DFT results

CsRbPdCl6 (space group F-43m, #216), neutral missing rubidium atom (v_Rb), 36 atoms per supercell by DFT-LDA (remark: doubtful) => total magnetic moment per cell 0.985 μB